Computed values

transition-state theory on r²SCAN+rVV10 gives tricarbonyl(trimethylenemethane)ruthenium adsorbed on clean a-HfO2 surface (supercell area 1.19 nm², p_gas = 10 Pa) (remark: one patch of a glass that a learned potential made; the adsorbed molecule has a nearly broken bond) a base-10 logarithm of the equilibrium fractional coverage of the intact adsorbate at 250 °C, without reactions of -3.0.